{"formula": "LaGe3", "sg": "P63/mmc", "xc": "r2SCAN", "n(La 5d) per atom summed over filled states": 2.2, "mean energy of the filled lanthanum 5d states measured from the Fermi level [eV]": -3.25, "n(La 4f) per atom summed over filled states": 0.3, "mean energy of the filled lanthanum 4f states measured from the Fermi level [eV]": -1.37, "n(Ge 4s) per atom summed over filled states": 1.5, "mean energy of the filled germanium 4s states measured from the Fermi level [eV]": -8.18}
{"formula": "NaAgUS3", "sg": "P21/m", "xc": "r2SCAN", "mean Bader basin volume V_Bader of Na [Å^3]": 9.6, "mean Bader basin volume V_Bader of Ag [Å^3]": 21.5, "mean Bader basin volume V_Bader of U [Å^3]": 19.7, "mean Bader basin volume V_Bader of S [Å^3]": 31.0}